DFT results

Compound, Space group, Case, Method, Remark, Result
reaction IrHCl3⁺(g) → IrHCl2(g) + Cl⁺(g), -, -, ωB97M-V//ωB97X-D3(BJ), not checked against measurements, dissociation energy at 0 K 6.05 eV
TaN, Fm-3m, "sheared along [11-2] on (111), cell otherwise free to relax", RPBE, "the same calculation in r2SCAN missed its lab check; in r2SCAN the structure is unstable, or nearly so, even before it's strained; earlier instabilities weren't tested", "τ_ideal (true shear stress, first peak) 8.51 GPa"
pair of identically oriented H-MoTe2 monolayers gliding over each other from AbA BcB to AbA CaC stacking, -, "out-of-plane pressure of 2 GPa, stacking labeled bottom to top, anions in uppercase", LDA, not checked against measurements, "cell parameter a (kept at the isolated-layer value) 3.465 Å; Δ(V_vac,top − V_vac,bottom) 193.5 mV; reversible 2D polarisation P_⊥ (half the absolute change in perpendicular dipole moment per unit area) 0.857 pC/m; sliding energy barrier 48.33 meV per unit cell; sliding barrier per area ΔE/A 4.649 meV/Å²; peak shear stress between the layers 1177 MPa"
Sc2RuIn, P4/mmm, r2SCAN structure, LAK + Boltzmann transport with a constant mean free path, the same calculation in r2SCAN missed its lab check, apparent Hall density at T = 295 K based on the magnitude of the average R_H 1.25 ×10²² cm⁻³; Hall mobility μ_H at 295 K per nanometer of mean free path 2.67 cm²/(V s)
gaseous SiMe3(NCO), -, name: (isocyanato)trimethylsilane, binary-encounter-Bethe (BEB) theory on Hartree-Fock orbitals with an ωB97M-V threshold, not checked against measurements, peak value of the total electron ionisation cross-section Q_ion 15.5 Å²; electron energy at the peak of the ionisation cross section 78 eV
wurtzite Al0.67Sc0.33N with La on 8.33% of the cation sites, -, "(0001) film at 0% biaxial strain, one quasi-random Al28Sc16La4N48 cell", LDA, the same calculation in r2SCAN+rVV10 missed its lab check, "in-plane optical dielectric constant (perpendicular to c) 5.96; ε_∞,∥ 6.11"
YRe4Si2, P42/mnm, r2SCAN structure, LAK, -, mean Fermi velocity v_F 4.54 ×10⁵ m/s
Zintl phase TlNa, -, r2SCAN lattice parameters and atomic positions, HSE06 + Boltzmann transport with a constant mean free path, the same calculation in r2SCAN missed its lab check; the lattice has imaginary phonons at 295 K in one or more functionals, low-field Hall coefficient R_0 at T = 295 K -7.84 ×10⁻¹⁰ m³/C